Calculated properties

Within transition-state theory with Eckart tunneling on ωB97M-V//ωB97X-D3(BJ), the gas-phase reaction CH3CH2OH + Si(NH2)(OSiH3)3 → NH3 + Si(OSiH3)3(OCH2CH3) (second reactant: a molecular model of an amino group on oxide; surface modeled: silicon oxynitride) (remark: not checked against measurements) is found to have a log10(k$_{∞}$/cm³ molecule⁻¹ s⁻¹) at 100 °C of -25.3, a log10(k$_{∞}$/cm³ molecule⁻¹ s⁻¹) at 200 °C of -23.5, a log10(k$_{∞}$/cm³ molecule⁻¹ s⁻¹) at 300 °C of -22.4 and a log10(k$_{∞}$/cm³ molecule⁻¹ s⁻¹) at 400 °C of -21.5.

Within RPBE on rescaled r²SCAN geometries, a free-standing 0.76 nm thick (10-10) film of TaN (space group P-6m2) (6 atomic layers, unlike faces with the top one Ta-terminated, 300 K, current along [1-210]) (remark: not checked against measurements) is found to have a conductance per unit width in the ballistic limit of 6.19 G₀/nm, a Sharvin conductance per unit area of 0.623 ×10¹⁵ S/m², a (G$_{bal}$/A)/(G$_{bal}$/A)_bulk of 15.1 and a fraction of bulk conductivity at the same constant scattering time of 16.7.

A vacancy of O next to a vacancy of Si in α-quartz SiO2 (space group P3221) (net spin 0 μB at charge 0 and 1 μB at charge -1, in a metastable form at charge -1) was studied in r²SCAN + one-dimensional multiphonon theory with HSE06 coupling (remark: a lower electronic state was found; the carrier changes its orbital on the way; one vibration describes it poorly; from an extrapolated curve; other routes probably dominate; such values missed their lab check badly, and real capture can be far faster), where its direct nonradiative multiphonon electron capture cross section at T = 300 K, initial charge state 0 equals 1.1e-17 cm².

Within r²SCAN ΔSCF, a defect pair of an interstitial H atom and an O-on-N substitution in wurtzite gallium nitride (charge 0, atom: O with 4 Ga at 1.92 to 2.13 Å, part of the defect) (remark: such values missed their lab check) is found to have an O 1s core-level shift with respect to O_N in the +1 charge state of -1.09 eV, an O 1s BE shift due to initial-state effects, relative to the O-on-N defect at q = +1 of -1.14 eV and a final-state screening term in ΔE$_{B}$(O 1s) relative to O_N(q = +1) of 0.05 eV.

Within rev-vdW-DF2, conversion of the ring species cyclo[CH(CH$_{3}$)CH$_{2}$CH$_{2}$CH$_{2}$CH$_{2}$]* to cyclo[C(CH$_{3}$)CH$_{2}$CH$_{2}$CH$_{2}$CH$_{2}$]* with release of H* onto Al/Sc-terminated Al$_{3}$Sc(111) (remark: this method missed its lab check) is found to have a forward barrier E$_{a}$,fwd, referenced to the adsorbed reactant of 1.17 eV and a saddle-point energy with respect to the gaseous reactant of 0.62 eV.

Within ωB97M-V/SMD//B3LYP-D4, the third transition state in the aqueous cleavage of the B-O bond of B(OH)2-OSi(OH)3 (a cluster model of borosilicate glass) by HF with H3PO4 (3 further explicit waters, etchant at 1 mol/L, its parts already together, associative path; at this point: B-O breaks) is found to have a Wiberg bond order between the central B and the leaving O of 0.31, an IAO charge on the central B atom of 0.99 e and an IAO partial charge of the leaving oxygen atom of -0.83 e.

Within RPBE, an Al vacancy in AuAl$_{2}$ (purple plague) (space group #225) (remark: the same calculation in r2SCAN missed its lab check on diffusion in compounds) is found to have a defect formation energy (effective), E$_{f}$^eff, for the on-stoichiometry crystal at 300 °C of 1.20 eV.

the isolated neutral Sr–Cd diatomic system (lowest electronic state found) was studied in scalar-relativistic r²SCAN, where its HOMO eigenvalue at an interatomic distance of 0.3 Å equals -4.19 eV, its HOMO eigenvalue at an interatomic distance of 0.35 Å equals -3.57 eV, its HOMO eigenvalue at an interatomic distance of 0.4 Å equals -2.95 eV, its HOMO eigenvalue at an interatomic distance of 0.45 Å equals -3.48 eV, its HOMO eigenvalue at an interatomic distance of 0.5 Å equals -3.87 eV and its HOMO eigenvalue at an interatomic distance of 0.6 Å equals -3.28 eV.

An ordered monolayer of the phosphonic acid C2H7O3P (R-PO(OH)2 → RPO3H* + H*, R = ethyl, H* on a surface anion) on clean (001) surface of monoclinic WO$_{3}$ (1.84 molecules per nm², 1 per cell) was studied in optB88-vdW on rev-vdW-DF2 geometries (remark: this kind of calculation missed its lab check; such changes were mostly too negative; protons moved, so the layer isn't quite the equation's product), where its vacuum level shift ΔE$_{vac}$ on coating, excluding band bending equals -1.17 eV.

polar orthorhombic (Pca21) HfO2 with Ba on 3.12% of the cation sites and compensating vacancies on 1.56% of the O sites ((001) film at -3% biaxial strain, one quasi-random Hf31BaO63 cell, single domain, axis 1 the long one and 3 along the polarization as counted from fluorite) was studied in r²SCAN+rVV10 (remark: not checked against measurements), where its elastic tensor component C$_{44}$ equals 101 GPa, its elastic tensor component C$_{55}$ equals 108 GPa and its elastic tensor component C$_{66}$ equals 152 GPa.

Within transition-state theory on optB88-vdW//r²SCAN+rVV10, the reaction PhSH → SH* + C6H5* (PhSH = benzenethiol) on bare Cu(111) (0.88 nm² cell, gas at 10 Pa) (remark: r2SCAN+rVV10 missed its lab check on sticking probabilities; the product can fall back, so it assumes a further step that takes 1 s; with estimated vibrations) is found to have a log₁₀ of the net reaction rate per surface site (s⁻¹) at 150 °C, side reactions ignored of -4.1, a log₁₀ of the net reaction rate per surface site (s⁻¹) at 250 °C, side reactions ignored of -5.9, a log₁₀ of the net reaction rate per surface site (s⁻¹) at 350 °C, side reactions ignored of -7.2 and a log₁₀ of the net reaction rate per surface site (s⁻¹) at 450 °C, side reactions ignored of -8.1.

amorphous Mo$_{30}$Si$_{45}$N$_{25}$ (a-Mo$_{30}$Si$_{45}$N$_{25}$) (melt-quenched) was studied in GGA-PBEsol (remark: a learned potential made the glass), where its typical N–N nearest-neighbor distance equals 2.65 Å, its typical N–Mo distance (closest Mo to each N) equals 2.17 Å, its typical N–Si distance (closest Si to each N) equals 1.74 Å, its typical Mo–Mo nearest-neighbor distance equals 2.77 Å, its typical Mo–Si distance (closest Si to each Mo) equals 2.47 Å and its typical Si–Si nearest-neighbor distance equals 2.53 Å.

A suspended 0.47 nm diameter [111]-oriented nanowire of Au (gold) (space group #225) (7 atoms per repeat) was studied in PBEsol on rescaled r²SCAN geometries, where its density of states at the Fermi level equals 1.00 states/(eV atom).

The reaction Hf(NMe2)4 → Hf(NMe2)3* + NMe2* (Hf(NMe2)4 = tetrakis(dimethylamido)hafnium) at a full inhibitor layer of HCOOH (bound by HCOOH → CHO2* + ½ H2; 7.4 per nm²), less one molecule per cell, on pristine W(110) (1.48 nm² cell, gas at 10 Pa) was studied in transition-state theory on r²SCAN+rVV10 (remark: not checked against measurements; the inhibitors move aside, over an unknown barrier; the product can fall back, so it assumes a further step that takes 1 s; with estimated vibrations), where its log₁₀ of the net reaction rate per surface site (s⁻¹) at 150 °C, side reactions ignored equals -17.3, its log₁₀ of the net reaction rate per surface site (s⁻¹) at 250 °C, side reactions ignored equals -17.8 and its log₁₀ of the net reaction rate per surface site (s⁻¹) at 350 °C, side reactions ignored equals -18.1.

Within r²SCAN+rVV10//rev-vdW-DF2, adsorbed layer of P atoms on Al/Ir-terminated IrAl(110) (1.02 nm² cell) (remark: not checked against measurements) is found to have an average formation energy per adsorbate with respect to PH$_{3}$ and H$_{2}$ gases, 1.0 adsorbates/nm² of -1.45 eV, an average formation energy per adsorbate with respect to PH$_{3}$ and H$_{2}$ gases, 3.9 adsorbates/nm² of -1.26 eV, an average formation energy per adsorbate with respect to PH$_{3}$ and H$_{2}$ gases, 5.9 adsorbates/nm² of -1.19 eV, an average formation energy per adsorbate with respect to PH$_{3}$ and H$_{2}$ gases, 7.8 adsorbates/nm² of -1.02 eV, an average formation energy per adsorbate with respect to PH$_{3}$ and H$_{2}$ gases, 9.8 adsorbates/nm² of -0.91 eV and an average formation energy per adsorbate with respect to PH$_{3}$ and H$_{2}$ gases, 11.7 adsorbates/nm² of -0.83 eV.

Within ωB97M-V//ωB97X-D3(BJ), gaseous Cu(CO)3⁻ (anion of: tricarbonylcopper) is found to have a lowest-energy spin multiplicity of 1.

Within r²SCAN, the bcc Mo(110) metal-to-metal contact with an interfacial layer of melt-quenched W$_{2}$B, ca. 10 Å thick (the lowest in energy of 3 small samples, listed from the bottom up, close-packed rows parallel) (remark: a learned potential made the glass) is found to have a net charge per unit area of the bottom Mo from Bader analysis of 1.5 e/nm², a net Bader charge of the W$_{2}$B normalised by interface area of -4.0 e/nm² and a net charge per unit area of the top Mo from Bader analysis of 2.6 e/nm².

the gas-phase reaction Bi(OiPr)3 → Bi(OiPr)2 + OiPr was studied in CCSD(T)//PBE0-D3(BJ) (remark: not checked against measurements), where its bond dissociation enthalpy, ΔH_298 equals 289.2 kJ/mol.

the aqueous cleavage of the Si-O bond of Si(OSiH3)2(CH3)-OSiH3 (a cluster model of a low-k organosilicate) by acetic acid (3 further explicit waters, etchant at 1 mol/L, an alternative to the lowest path found, associative path) was studied in ωB97M-V/C-PCM//B3LYP-D4 (remark: this method missed its lab check), where its effective activation Gibbs energy at 25 °C (maximum rise above the lowest preceding minimum, reactants included) equals 116.8 kJ/mol.

The reaction Zn-O + HF → Zn-F + H-O of one molecule with one Zn-O bond in InGaZnO$_{4}$ (amorphous) (at one 1.99 Å bond picked as typical, with the attacked Zn bonded to 4 O, and the leaving O to 3 Zn and 1 In at angles of 107°, 108° and 126° to the bond) was studied in PBE0-D3(BJ) on r²SCAN+rVV10 geometries (remark: a learned potential made the glass; the molecule falls apart with no barrier), where its calculated Γ-point band gap of the product supercell equals 3.30 eV.

Within ωB97M-V/C-PCM//B3LYP-D4, the Ge–Ge bond-breaking reaction of F⁻ with Ge(SiH$_{3}$)$_{2}$(OH)-GeH$_{3}$, a cluster model for SiGe, in water (3 further explicit waters, etchant at 1 mol/L, direct path with no adduct) (remark: this method missed its lab check; ωB97M-V's barriers for Ge and SiGe are far above those from measured etch rates) is found to have an effective activation Gibbs energy at 25 °C (maximum rise above the lowest preceding minimum, reactants included) of 119.3 kJ/mol and a base-10 logarithm of the per-bond Eyring rate in s⁻¹ at 25 °C and an etchant concentration of 1 mol L⁻¹ of -8.1.

Within PBEsol ΔSCF on HSE06 geometries, an O atom (bonded to 1 Si at 1.61 Å and 2 Hf at 2.26 to 2.29 Å; 4.7 Å from the defect's centre; 0.2 Å into the monoclinic HfO2 from the interface) at an O vacancy with 2 La in place of 2 Hf beside it (charge 0; 0.9 Å into the monoclinic HfO2 from the interface) in a stack of monoclinic HfO$_{2}$(001) slab supported on non-crystalline SiO$_{2}$ (remark: atoms' shifts narrowly missed their lab check; one small model of the interface; includes a wider rearrangement of the stack) is found to have an O 1s binding energy shift with respect to the same atom without the defect of 0.09 eV, an initial-state O 1s binding energy shift relative to the same atom in the defect-free structure of 0.10 eV and a final-state contribution to the O 1s core-level shift relative to the same atom without the defect of -0.01 eV.

the surface reaction CH$_{2}$C(C)CH$_{2}$(ads) + O(ads) → CH$_{2}$C(C)CH(ads) + OH(ads) on Ru(10$\bar{1}$5) was studied in r²SCAN+rVV10//rev-vdW-DF2 (remark: the same calculation in rev-vdW-DF2 missed its lab check), where its barrier height from the separately adsorbed reactants equals 2.08 eV.

Within optB88-vdW, Br$_{2}$ adsorbed on the clean C54 TiSi$_{2}$(001) surface (coverage 0.64 per nm², reacted: split into 2 × Br (on Ti), 1 Br-Br bond opened) (remark: not checked against measurements; the thin slab distorts; the surface is metastable, as it has a lower form) is found to have a reactive chemisorption energy, gas-phase reference (negative = exothermic) of -5.13 eV.